DFT results

delta-GaSe, atomically thin sheet, layer count 1
functional: DFT-LDA
electron affinity (EA): 4.22 eV
experimental value: GaSe (phase not stated): electron affinity = 3.35 eV

In2Ga2AlAs4P (#8)
functional: PBEsol+D3(BJ)
orientationally averaged effective hole mass (harmonic average): 0.089 mₑ

InAlO3 (#74)
functional: HSE06@PBE
computed width of the largest electronic gap close to E_F: 3.231 eV
computed E_gap (HOMO-LUMO): 3.231 eV

SrCaZr2O6 (#121)
functional: GGA-PBE
orientationally averaged effective hole mass (harmonic average): 1.066 mₑ

WGeSi, (110) thin film, approximately 12 Å thick
functional: GGA-PBEsol
electron work function: 4.45 eV

CdIn4As4S (11-20) (#160), 8.7 Å thick
functional: PBE+D3(BJ)
electron affinity (EA): 4.17 eV

YSc2N3 (#63), C on the N site (C_N) (next to 4 Sc and 2 Y), C doping level: 8.33%
functional: GGA-PBE
remark: doubtful
net μ_spin per cell: 0.185 Bohr magnetons
maximum spin magnetic moment on a single atom: 0.073 Bohr magnetons

TiP-type HfP, Se on the P site (Se_P) (site 2 of 2), 1 of 16 replaced
functional: r2SCAN+D3(BJ)-ATM+SOC
DOS within ~0.4 eV of E_F: 0.298 states/eV per atom

YGaAlN3 (100) (#4), 10.2 Å thick
functional: HSE06@PBE
ionization potential (IP): 4.58 eV

SnGe2SeTe2 (#156), neutral antisite Ge on the Se sublattice (Ge_Se), 24-atom cell, chemical potentials of the pure elements
functional: AM05+SOC
remark: doubtful: it includes the strain energy of another functional's geometry
E_form: 1.54 eV

Hf2ZrSnTi4O16 (#5)
functional: GGA-PBE
V/N: 11.0 Å³/atom

TiPtSe3Te, atomically thin sheet
functional: r²SCAN
DOS within ~0.4 eV of E_F: 0.172 states/eV per atom

Mg3Au (0001) (#165), 4.3 Å thick
functional: GGA-PBE
DOS within ~0.2 eV of E_F: 0.477 states/eV per atom

ZrMoN2 (11-20) (#187), 7.4 Å thick
functional: GGA-PBEsol
mean nearest-neighbour distance: 2.098 angstrom
geometric slab thickness excluding atomic radii: 6.093 angstrom
minimum distance between any two atoms: 1.982 angstrom

InAlP2, (11-20) thin film, film thickness ~8 Å, {110}-oriented with respect to the parent cubic axes
functional: HSE03
electron affinity (EA): 3.86 eV

Sb4SeTe5 (010) (#8), 8.5 Å thick
functional: GGA-PBEsol
mean nearest-neighbour distance: 2.754 angstrom
geometric slab thickness excluding atomic radii: 8.481 angstrom
minimum distance between any two atoms: 2.570 angstrom

Li2Bi2Se3S (100) (#44), 11.2 Å thick
functional: PBE0@PBE
ionization potential (IP): 5.47 eV

Zr2SiGe (Pmn21), (010) surface, 14.0 Å film
functional: r²SCAN
DOS within ~0.2 eV of E_F: 0.449 states/eV per atom

Li2GeO3 (100) (#36), 4.8 Å thick
functional: PBE+D3(BJ)
remark: doubtful: it includes the strain energy of another functional's geometry
surface energy σ: 0.94 J m-2

hexagonal TaB2 (11-20), 4.6 Å thick
functional: GGA-PBEsol
electron work function: 5.21 eV
experimental value: TaB2 (P6/mmm): work function = 4.06 eV (extrapolated to 0 K from linear high-temperature dependence)

BiSbI6 (#146), atomically thin sheet, 3-layer
functional: HSE06@PBE
electron affinity (EA): 3.72 eV

Al2PAs (11-20) (#156), 7.9 Å thick
functional: GGA-PBE
remark: doubtful: it includes the strain energy of another functional's geometry
surface energy σ: 0.70 J m-2

Ge2SiN4 (Pm), Al substituting for Ge (site 3 of 4), 1 in 12
functional: r²SCAN
remark: doubtful: the moment doesn't fit the electron count, so bands are partly filled on this k-mesh
net μ_spin per cell: 0.862 Bohr magnetons
maximum spin magnetic moment on a single atom: 0.168 Bohr magnetons

Fe4Co3NiAl8 (#221)
functional: GGA-PBE
polycrystalline shear modulus in the Voigt-Reuss-Hill approximation: 121.4 GPa
Young's modulus (Voigt–Reuss–Hill average): 296.6 GPa
mixing enthalpy with respect to Fm-3m FeNiAl2 and Fm-3m FeCoAl2: -9.791 meV per atom
polycrystalline Poisson's ratio ν (Hill average): 0.222
aggregate compressional wave velocity V_P: 7.541 km/s
transverse acoustic velocity v_T in polycrystalline form: 4.507 km/s

In3GaO6 (#146)
functional: GGA-PBEsol
direction-averaged optical dielectric constant: 4.988
directionally averaged long-wavelength refractive index: 2.233

WSiC2 (11-20) (#156), 4.6 Å thick
functional: r²SCAN
electron work function: 4.41 eV

HfTi2N3 (P-3m1)
functional: MACE-MPA-0 (machine-learned potential)
enthalpy of formation: -1.78 eV/atom

FeCo2Pt3 (#123)
functional: GGA-PBEsol
elastic stiffness coefficient c13: 180.3 GPa
elastic stiffness coefficient c33: 344.1 GPa
elastic stiffness coefficient c44: 141.3 GPa
maximum spin magnetic moment on a single atom: 2.830 Bohr magnetons

ScPb2NbO6 (#38), neutral O vacancy (V_O) (next to 2 Sc), 30-atom cell, chemical potentials of the pure elements
functional: r²SCAN
E_form: 5.19 eV

pyrochroite H2MnO2 (P-3m1), sheet, 3 layers
functional: HSE
remark: not the ground state
magnetic moment: 1.00 Bohr magnetons per atom

SrPtAs (11-20) (#194), 8.6 Å thick
functional: DFT-LDA
remark: doubtful: it includes the strain energy of another functional's geometry
surface energy σ: 1.09 J m-2

Sn3ZnO4, atomically thin sheet
functional: GGA-PBE
remark: doubtful
ionization potential (IP): 4.92 eV